TiSiO4 (Cmcm) was studied in DFT (r2SCAN), where its formation energy equals -3.0 eV per atom. Within DFT (r2SCAN), MoIrPd (P2/m) is found to have a shear modulus of 104 GPa and a Young's modulus of 276 GPa. Within r2SCAN+D4, Mo₂Si₂Te₇ (P312) is found to have a net magnetic moment of 0.0 μB per atom. Within DFT (r2SCAN), NiRh₂Pt₂ (I4/mmm) is found to have a shear modulus of 121 GPa and a Young's modulus of 314 GPa. Pb2Zr11N10 (C2/m) was studied in DFT (r2SCAN), where its formation energy equals -1.7 eV per atom. Within hybrid DFT (HSE06), Ba₂O(O₂) (C2/m) is found to have a calculated least direct gap of 3.96 eV and a calculated band gap with spin-orbit coupling of 3.95 eV. Within hybrid DFT (HSE06), Gd₃YO₆ (R-3) is found to have a calculated band gap of 5.5 eV. Within DFT (r2SCAN), GeAs2O5 (Pbcn) is found to have a shear modulus of 48 GPa and a Young's modulus of 125 GPa. MnPd₁₅S₁₆ (C2/m) was studied in DFT (r2SCAN) (remark: the magnetic order is undecided), where its net magnetic moment equals 0.1 μB per atom. Co2Pt7 (P-31m) was studied in DFT (r2SCAN), where its volume equals 15 Å³ per atom. Ir2Si (P4/nmm) was studied in DFT (r2SCAN), where its volume equals 14 Å³ per atom. CaAgSF (Pccm) was studied in DFT (r2SCAN), where its volume equals 17 Å³ per atom.